Computed values

compound & theory & remark & rate per path of hopping in the easiest direction (25 °C) [s⁻¹] & rate per path of hopping in the easiest direction (100 °C) [s⁻¹] & rate per path of hopping in the easiest direction (250 °C) [s⁻¹] & rate per path of hopping in the easiest direction (400 °C) [s⁻¹] \\
\hline
single indium adatom on 4H-SiC(0001) bearing one H on each top Si atom & transition-state theory on rev-vdW-DF2 with r²SCAN+rVV10's prefactor & the same calculation in r2SCAN+rVV10 missed its lab check on barriers; only a scale, as the barrier is under 3 kT & 3.6e+11 & 4.1e+11 & 4.8e+11 & 5.3e+11 \\